Computed values

Formula & Space group & System & Functional & Remark & Isotropic ²⁹Si hyperfine coupling a [MHz] & Axial ²⁹Si hyperfine coupling b (A∥ = a + 2b) [MHz] \\
\hline
4H-silicon carbide & P6$_{3}$mc & Ag atom occupying a Si lattice site, 4H polytype, charge -1, spin 1, on the hexagonal site of Si, about C3v symmetry, nucleus: Si with 4 C at 1.83 to 1.89 Å, 1.83 Å from the atom with the most spin, mean of 3 alike & r2SCAN on HSE06 geometries & the isotropic part lacks core polarization & 9.62 & 0.22 \\
diamond cubic Si & Fd-3m & W on Si's site, charge -1, spin 1/2, about D2d symmetry, nucleus: Si with 4 Si at 2.35 to 2.36 Å, 7.71 Å from the atom with the most spin, mean of 4 alike & PBEsol on HSE06 geometries & the isotropic part lacks core polarization & -3.77 & -0.22 \\